Computed values

Compound & Case & Method & Remark & Thermochemical threshold energy at 0 K [eV] \\
\hline
dissociative (e,2e) reaction of gas-phase IrOI2 leading to neutral IrI2 and the O⁺ ion & - & B2GP-PLYP-D3(BJ)//ωB97X-D3(BJ) & not checked against measurements & 18.44 \\
gas-phase ion-pair formation e⁻ + SiMe2Br → SiMeBr⁺ + CH3⁻ + e⁻ & - & CCSD(T)//ωB97X-D3(BJ) & not checked against measurements & 10.83 \\
gas-phase DEA channel Ti(SiH3)4 + e⁻ → Ti(SiH3)3 + SiH3⁻ & - & CCSD(T)//ωB97X-D3(BJ) & not checked against measurements & 0.50 \\
the gas-phase dissociative ionization e⁻ + PtBr3 → PtBr2 + Br⁺ + 2 e⁻ & - & CCSD(T)//ωB97X-D3(BJ) & not checked against measurements & 13.19 \\
gas-phase ion-pair formation e⁻ + Ni(EtCp)(OH) → Ni(OH)⁺ + EtCp⁻ + e⁻ & - & r2SCAN-D4//ωB97X-D3(BJ) & not checked against measurements & 10.37 \\
the gas-phase dissociative electron attachment e⁻ + HMe-amd → CH3NHC(CH3)NCH2 + H⁻ & parent molecule: N,N'-dimethylacetamidine & r2SCAN-D4//ωB97X-D3(BJ) & not checked against measurements & 2.73 \\
reaction IrH3(g) + e⁻ → IrH2⁺(g) + H(g) + 2e⁻ & - & B2GP-PLYP-D3(BJ)//ωB97X-D3(BJ) & not checked against measurements & 11.93 \\
gas-phase dissociative electron attachment e⁻ + n-C3F7OCF=CF2 → CF2CFOCF2CF2 + CF3⁻ & parent molecule: perfluoro(propyl vinyl ether) & ωB97M-V//ωB97X-D3(BJ) & not checked against measurements & 2.17 \\
electron-impact ion-pair formation from gas-phase GeFCl3 giving GeCl3⁺ and F⁻ & - & PBE0-D3(BJ)//ωB97X-D3(BJ) & not checked against measurements & 10.21 \\
gas-phase dissociative electron attachment e⁻ + SiMe2(SiMe3) → SiMe2 + SiMe3⁻ & - & CCSD(T)//ωB97X-D3(BJ) & not checked against measurements & 1.44 \\
gas-phase electron-impact dissociative ionization WCl2(OH) + e⁻ → OH⁺ + WCl2 + 2e⁻ & - & B2GP-PLYP-D3(BJ)//ωB97X-D3(BJ) & not checked against measurements; a ground state's spin is unsure & 17.84 \\
electron-impact ion-pair formation from gas-phase VOBr3 giving VOBr2⁺ and Br⁻ & - & PBE0-D3(BJ)//ωB97X-D3(BJ) & not checked against measurements & 9.00 \\